Computed values

With r2SCAN ΔSCF on r2SCAN+rVV10 geometries, we obtain for a surface Zr atom (bonded to 6 O, and to S of the adsorbate; 1.6 Å below the adsorbate-free surface's top heavy atom) beside intact adsorbed MeSH on ZrO$_{2}$(-111) (monoclinic, hydroxylated, bridging OH at 4.5 nm⁻²) (coverage 0.75 per nm²) (remark: its lab check passed, but had no case like this; its calibration, in a metal, may not carry over; at best metastable, as a reacted form is lower; less sure for a transition metal in a compound) a Zr 3d5/2 core-level binding energy (CLBE, from the surface's pre-adsorption vacuum level, aligned to one measured peak) of 185.83 eV.